Calculated properties

| Crystal | Space group | Case | Method | Remark | Result |
|---|---|---|---|---|---|
| interstitial O near the interface of amorphous Al2O3 on amorphous InGa3Zn2O8 | - | 0.8 Å into the amorphous InGa3Zn2O8 from interface 1, bonded to 1 O + 1 Zn at charge +1, bonded to 1 Al + 1 Ga + 1 Zn at charge -2 | TASK | one site in one model; the glass itself may hold the carrier; the same calculation in HSE06 missed its lab check | transition level above valence band of amorphous InGa3Zn2O8 (+1/0) 0.71 eV |
| amorphous Si4O5N2 network | - | reaction Si-N + HCl → Si-Cl + H-N of one molecule with one Si-N bond, transition state of the reaction at one 1.62 Å bond chosen for a low-energy saddle point, where the Si under attack has 4 N neighbours and the leaving N has 2 Si, its other bond lying at 142° to this one | r2SCAN+rVV10 | a learned potential made the glass; the attacked bond doesn't fully break | Bader charge of the attacked Si 3.10 e; Bader charge of the leaving N -2.16 e; Bader charge of the molecule's Cl -0.53 e; Bader charge of the transferred H 0.41 e |
| substrate-free Hf0.5Zr0.5O2 film with a thickness of 6 cation layers, cut parallel to the (010) plane of the polar Pca21 crystal | - | polar axis c, Hf and Zr in alternate planes, 2×1 cell, bare, doped with 1 Ge for Hf per 53 Å² cell, dopants in the second cation layer | r2SCAN+rVV10 | not checked against measurements | mean change on doping in the bond vectors of cation layer 1 (counted from the face near the dopants) 0.22 Å; mean change on doping in the bond vectors of cation layer 2 (counted from the face near the dopants) 0.33 Å; mean change on doping in the bond vectors of cation layer 3 (counted from the face near the dopants) 0.14 Å; mean change on doping in the bond vectors of cation layer 4 (counted from the face near the dopants) 0.06 Å; mean change on doping in the bond vectors of cation layer 5 (counted from the face near the dopants) 0.02 Å; mean change on doping in the bond vectors of cation layer 6 (counted from the face near the dopants) 0.01 Å |
| OH-terminated α-cristobalite SiO2(101) with 4.9 single Si-OH groups per nm² | - | band of the O-H stretch of hydrogen-bonded OH bonded to Si (the higher in wavenumber of 2 such; one mode per cell) at the reacting site after the step Hf-O-H* + ZnEt2 → Hf-O-ZnEt* + C2H6 (earlier: HfCl4 binds at O-H and loses Cl as HCl, then H2O replaces the grafted group's Cl with OH, releasing HCl (three times)), 1.6 nm² surface cell | PBEsol | not checked against measurements; another conformer than in r2SCAN+rVV10; the product may have lower forms | infrared intensity (per cell, field normal to the surface) 260 km/mol |
| ferroelectric orthorhombic hafnia | - | Al–N defect pair (Al_Hf–N_O), charge +3, spin 1/2, on the O site with 3 Hf at a mean 2.10 Å, about C1 symmetry, nucleus: Hf with 7 O at 2.09 to 2.25 Å, 3.17 Å from the atom with the most spin | r2SCAN on HSE06 geometries | the electron may be partly the host's own | net spin on the atom (in its Voronoi cell) 0.005 electrons |
| silyl-transfer reaction HfF4 + SiHCl3 → Hf(SiCl3)F3 + HF in the gas phase | - | - | transition-state theory with Eckart tunneling on CCSD(T)//ωB97X-D3(BJ) | not checked against measurements; its basis overbinds saddles with such heavy atoms, so the barrier is probably too low | log10 of the rate constant in cm³ molecule⁻¹ s⁻¹ (100 °C, high-pressure limit) -42.6; log10 of the rate constant in cm³ molecule⁻¹ s⁻¹ (200 °C, high-pressure limit) -36.6; log10 of the rate constant in cm³ molecule⁻¹ s⁻¹ (300 °C, high-pressure limit) -32.6; log10 of the rate constant in cm³ molecule⁻¹ s⁻¹ (400 °C, high-pressure limit) -29.8 |
| amorphous indium gallium oxide (In:Ga = 2:1 in atomic ratio) with interstitial oxygen | - | site hosting a peroxide (O–O) dimer at q = 0, O neighbours In at 2.18, 2.23, 2.26 Å and O neighbours In at 2.17, 2.43, 2.56 Å | r²SCAN | a learned potential made the glass; not checked against measurements, and a related check on crystals missed; a single hole may be bound too weakly; one site in one model; a lower form of another sort isn't counted | transition level below conduction band (-1/-2) 1.29 eV; transition level above valence band (-1/-2) 0.26 eV |
| MgZn7Se8 | No. 216 | Si-on-Zn substitution, ordered alloy, 24g site, CN = 4 (Se), mean bond 2.46 Å | DD-RSH-CAM | - | transition level above valence band (+2/0) 2.17 eV; transition level below conduction band (+2/0) 1.03 eV |